Calculated properties

Formula  Case  Theory  Remark  Molecular adsorption energy (negative if bound) [eV]
a-Al2O3 (7.2 OH/nm²)  1-hexene adsorbed, 1.11 nm² periodic slab model  rev-vdW-DF2//r2SCAN+rVV10  not checked against measurements; one patch of a glass that a learned potential made; the slab has a lower form  -0.68